First-principles data

Compound & Symmetry & System & Method & Remark & Diffusion activation energy at constant vacancy concentration [eV] \\
\hline
NbC & Fm-3m & Ir migration by the vacancy mechanism, on C's site, paired with a vacancy of C & optB86b-vdW on r²SCAN geometries & the same calculation in r2SCAN missed its lab check & 2.69 \\
orthorhombic dimolybdenum carbide & #60 & vacancy-mediated Y diffusion, replacing molybdenum, paired with a molybdenum vacancy, with a < c < b & DFT (r2SCAN) & this method missed its lab check & 2.33 \\